Cu13O7 [P2/c] / r2SCAN+U+rVV10 / shear modulus 4 GPa / Young's modulus 12 GPa
Sc2O2Se [P2_1/m] / HSE / volume 15.4 Å³ per atom
CuCr2As2S4 [P3m1] / r²SCAN / formation energy -0.62 eV per atom
NaLi3Mg4Sb4O16 [C2] / r2SCAN+U, scaled to measurement / energy of Mn²⁺'s emission from r2SCAN+U 2.51 eV